First-principles data

Fr₂Pd₃S₄ (Fmmm, no. 69); r2SCAN+rVV10; splitting of the top two valence bands 0.03 eV
BaSr4U3O14 (Cmce); r2SCAN; splitting of the top two valence bands 0.00 eV